Within HSE, a Ga vacancy near the interface of Al2O3 on As-terminated In0.5Ga0.5As(001) (5.4 Å into the In0.5Ga0.5As from interface 1, the upper As-terminated (001) face of In0.5Ga0.5As against Al2O3) (remark: one site in one model; a metastable level; this method missed its lab check) is found to have a (-2/-3) charge transition level above the VBM of In0.5Ga0.5As of 0.52 eV.